According to HSE06@PBE, Mg2BaP2 [P-3m1, no. 164] (+2.4% (10-10) biaxial strain, out-of-plane dimension fixed) has a computed electronic band gap of 1.73 eV.

According to r2SCAN, thallous fluoride [Pm-3m, no. 221] has a conduction-band effective mass of 0.23 m_e.

At the PBEsol level, MoVTaO8 [Cm, no. 8] (under an applied pressure of 7.5 GPa) shows a cell volume per atom of 12.7 Å^3/atom.

According to LDA, GeSiO4 [Cmmm] has a cell volume per atom of 8.5 Å^3/atom.

At the PBEsol level, Ru4GeSi3 [R3, no. 146] (-1% (0001) biaxial strain) (remark: without LO-TO splitting) shows a highest-frequency Γ mode without LO–TO splitting of 446 cm⁻¹.

According to PBE, WTeO6 [R-3] has a cell volume per atom of 12.8 Å^3/atom.

At the BLYP level, MnCoNi2 [Pmmm] (+1.5% uniaxial strain along [010], other dimensions held) shows a density of states within about 0.2 eV of the Fermi energy of 0.910 states/eV per atom, an average Fermi velocity of 2.751 10⁵ m/s, a spin polarization P close to the Fermi level of -27.25 % and a maximum atom-resolved spin moment of 3.232 μ_B.

At the GFN1-xTB (tight binding) level, PbSi5C6 [P3m1, no. 156] (+1.6% (10-10) biaxial strain) shows a cell volume per atom of 12.5 Å^3/atom.

According to PET-OMat-S (machine-learned potential), CaAl2Si2-type BaCd2As2 [P-3m1] has a cell volume per atom of 28.5 Å^3/atom.

At the PBE level, B2 RuTa (remark: doubtful: the cell is unstable against strain in DFT) shows an elastic stiffness c11 of 123.5 GPa, an elastic stiffness c12 of 319.2 GPa and an elastic stiffness c44 of 81.66 GPa.

At the GW (G₀W₀@PBE) level, GaSc3O6 [R3] (+0.5% biaxial strain in the (0001) plane) shows a computed electronic band gap of 6.38 eV.

At the LDA+U level, TiSn2GeO8 [Cmm2] shows a conduction-band effective mass of 0.30 m_e.

At the PBEsol level, NbTa3O10 [Pm, no. 6] shows a cell volume per atom of 13.8 Å^3/atom.

According to PBEsol, Cd3F2Br4 [I4/mmm, no. 139] (+0.8% (001) biaxial strain) has a strain energy E_s of 0.762 meV per atom and a mean in-plane stress σ_∥ (positive = tensile) of 0.502 GPa.

At the MACE-MPA-0 (machine-learned potential) level, Pd4SiGe3 [I4mm, no. 107] (remark: without LO-TO splitting) shows a highest-frequency Γ mode without LO–TO splitting of 285 cm⁻¹.

According to r2SCAN+rVV10, ZnMg3O4 [Pm-3m, no. 221] has a ΔE_f of -2.67 eV atom⁻¹.